At the LDA level, Cd2 Hg1 S8 Zn5 (Pm, #6) shows a hole mass (harmonic mean over directions) of 0.370 m_e and an energy of mixing from Hg3Zn5S8 and Cd3Zn5S8 in the Pm structure of 0.510 meV/atom.

At the LDA level, a 2D slab of Cl6 Si1 Zn1 shows a hole mass (harmonic mean over directions) of 1.465 m_e.

At the GGA-PBE level, Cd1 Mg1 O4 Zn2 (Amm2, #38) shows a hole mass (harmonic mean over directions) of 0.528 m_e.

According to LDA, SnGe3Se2Te2 (Cm) (remark: doubtful) has a hole mass (harmonic mean over directions) of 0.182 m_e.

At the GGA-PBEsol level, Ag3 Cl5 Na2 (C2/m, #12) (remark: doubtful) shows a hole mass (harmonic mean over directions) of 1.107 m_e.

According to GGA-PBEsol, Al1 Ga1 Hg1 O4 (R3m, #160) (remark: doubtful) has a hole mass (harmonic mean over directions) of 0.770 m_e.

According to LDA, P1 S3 Zn1 (C2/m, #12) has a hole mass (harmonic mean over directions) of 0.620 m_e.

At the PBE+D3(BJ) level, Cd6 S1 Se1 Te4 (P3, #143) shows a hole mass (harmonic mean over directions) of 0.157 m_e, a shear modulus (Hill average) of 13.22 GPa, a Young's modulus (Hill average) of 36.13 GPa, a highest zone-centre vibration of the computed cell of 260.1 cm⁻¹, an energy of mixing from Cd3SeTe2 and Cd3STe2 in the P31m structure of -0.650 meV/atom and a Poisson's ratio (Hill average) of 0.366.

According to r2SCAN+rVV10, r-BN (R3m, #160) has a hole mass (harmonic mean over directions) of 0.940 m_e.

According to PBE+D3(BJ), a 2D slab of ordered MoS1.5Te0.5 (Cm, #8) (1 layer) has a hole mass (harmonic mean over directions) of 1.860 m_e.

At the r²SCAN level, Ge1 Se1 Sn1 Te1 (Pmc21, #26) shows a hole mass (harmonic mean over directions) of 0.307 m_e.

At the GGA-PBEsol level, Ga1 N4 Sc2 Y1 (Pmmm, #47) shows a hole mass (harmonic mean over directions) of 0.347 m_e.

According to WC, Lu2GeSiO7 (Cm) (remark: doubtful) has a hole mass (harmonic mean over directions) of 3.208 m_e.

At the LDA level, Ge3 N4 O2 Si1 (P1, #1) (remark: doubtful) shows a hole mass (harmonic mean over directions) of 2.342 m_e.

At the LDA level, MgZnCl4 (C2/m) (remark: doubtful) shows a hole mass (harmonic mean over directions) of 1.295 m_e.

According to PBE+D3, Cd1 Hg3 Mg2 Te6 (C2, #5) has a hole mass (harmonic mean over directions) of 0.165 m_e and an energy of mixing from MgHg2Te3 and MgCd2Te3 in the I-4m2 structure of -1.078 meV/atom.